Simulation summary

formula, symmetry, theory, mixing enthalpy with respect to F4̄3m BSb and F4̄3m AlSb [meV per atom]
cubic AlB₃Sb₄, #215, GGA-PBEsol, 178.1